Simulation summary

At the r2SCAN+rVV10 level, Fe substituting for Mn in Na2MnGeO4 (Pc) (1 in 4) shows a net μ_spin per cell of 19.07 μB and a maximum local spin moment of 4.174 μB.